Simulation summary

SiO2 in Ibam, (010) surface, ending in O over Si by DFT (r2SCAN) → outward relaxation of surface O atoms relative to the slab center -0.31 Å
Zr4ON in I41md, (110) surface, ending in 2 Zr over ON by DFT (r2SCAN) → outward relaxation of surface Zr atoms relative to the slab center -0.30 Å